Computed values

formula  space group  system  functional  remark  initial-state Zr 3d BE shift vs. pristine bulk (one atom, 3.0 Å from defect center) [eV]  initial-state Zr 3d BE shift vs. pristine bulk (one atom, 3.9 Å from defect center) [eV]  initial-state Zr 3d BE shift vs. pristine bulk (one atom, 4.1 Å from defect center) [eV]
monoclinic ZrO2  P21/c  Al on Zr's site next to Ge on Zr's site, charge -1  DFT-r2SCAN  such values missed their lab check, which had only other elements  -0.38  -0.41  -0.25